DFT results

Compound	Space group	System	Method	Result	experimental value
pyrite-type SiO2	-	-	DFT-r2SCAN	E_f -2.48 eV per atom	SiO2 (phase not stated): formation enthalpy = -910 kJ/mol (298 K)
HfSc3	P63/mmc	-	DFT-PBE	V/N 23.8 Å³ per atom	-
U5CN3	P3m1	-	DFT-r2SCAN	density 15.08 g/cc; atomisation energy per atom 6.54 eV per atom; density of states at the Fermi level 0.95 per eV per atom	-
GdVO4	I41/amd	-	DFT-PBE	density 5.36 g/cc; energy above the convex hull of competing phases -209 meV/atom; atomisation energy per atom 6.61 eV per atom	density = 5.47 g/cm³ (single crystal)
V2O5	Cc	element: V	PBEsol+U+V	mean linear-response U 7.13 eV; average metal–ligand intersite Hubbard V from linear response 1.69 eV; fraction of d character at the top of the valence band in PBEsol+U+V 2 %	-
SrSiH2	Pnma	-	DFT-HSE06	computed smallest direct gap 0.13 eV	-
SnNaCsO3	Cmcm	-	DFT-r2SCAN	E_f -1.79 eV per atom	-
Cd2Pd2Mg3Sc5	F-43m	-	DFT-r2SCAN	computed electronic band gap 0.00 eV	-